- SiC in F-43m, #216, Be_Si at the Si core of the Lomer edge dislocation, Burgers vector 1/2⟨110⟩, line along ⟨110⟩, glide plane (001), core structure: 5/7 ring, one defect per 12.3 Å of line: DFT-r2SCAN (remark: this method missed its lab check in Si; may be much too strong, as the cell's other dislocations add to the shear; the crystal between the cell's cores is strongly sheared) segregation energy from the bulk (charge state -1) to the dislocation core (charge state 0), Fermi level at mid-gap, sign chosen so that positive means attraction 1.36 eV, Eb to the dislocation (q = 0, Eb > 0 attractive) 2.04 eV, Eb to the dislocation (q = -1, Eb > 0 attractive) 1.38 eV, Eb to the dislocation (q = -2, Eb > 0 attractive) 0.82 eV
- Mo in Im-3m, #229, Cr replacing Mo at a ⟨100⟩ dislocation of edge character, b = ⟨100⟩, ξ ∥ ⟨011⟩, (011) glide plane, defect repeated periodically every 8.9 Å along the line: r2SCAN on PBEsol geometries (remark: this method missed its lab check in other metals) binding energy to the dislocation (positive = attractive) 1.09 eV